First-principles data

Ba2ScPd7P3 (I-4m2) by DFT-r2SCAN => imaginary part of the interband dielectric function at 3 eV 9.8, imaginary part of the interband dielectric function at 5 eV 6.0
Na2UMoO6 (P21/c) by r2SCAN+U => Mo NQCC (absolute value) 3.47 MHz, highest Mo NQR frequency 1.03 MHz
TiVGaN (P-3m1, #164) by DFT-r2SCAN => unscreened Drude ħω_p 3.47 eV, smallest eigenvalue of the unscreened plasma frequency tensor 1.90 eV, energy of the lowest-lying plasmon 16.17 eV, solar energy absorption of an opaque layer 45 %, light transmittance τ_v of a 10 nm layer 21 %, hyperbolic spectral bandwidth Δ(ħω) 0.00 eV
Ti2Pd3 (C2/m) by DFT-r2SCAN => K_0 168 GPa